crystal & symmetry & system & functional & remark & result \\
\hline
Ge₄Se₃S & P1̄ & gallium substitutional on germanium (Ga_Ge), ordered alloy, 2i site coordinated by 1 S and 2 Se, mean distance 2.53 Å & r2SCAN+rVV10 & - & Q_Bader(Ga), q = +1 1.06 e; Q_Bader(Ga), q = 0 0.77 e; Q_Bader(Ga), q = -1 0.57 e \\
GaF₃(011̄2) surface at a six-coordinate site & - & top Ga atom (originally bonded to 6 F) carrying 3 hfac (the surface has 3 F fewer), A = 2.01 nm² per surface cell & r2SCAN+rVV10 & a state may be metastable & net Bader charge on the Ga atom 2.13 e; total Bader charge on the ligands -1.97 e; outward relaxation of the Ga atom 3.43 Å; shortest surface bond of the Ga atom 1.94 Å; number of bonds still linking the Ga atom to the surface 1 \\
GaN(0001) with 75 % Cl coverage relative to top-layer Ga & - & top Ga atom (originally bonded to 3 N and 2 Cl) carrying 1 H (the surface has 1 Cl fewer), A = 1.05 nm² per surface cell & r2SCAN+rVV10 & the polar slab has an unscreened field & net Bader charge on the Ga atom 1.47 e; outward relaxation of the Ga atom 0.07 Å; shortest surface bond of the Ga atom 1.97 Å; number of bonds still linking the Ga atom to the surface 3 \\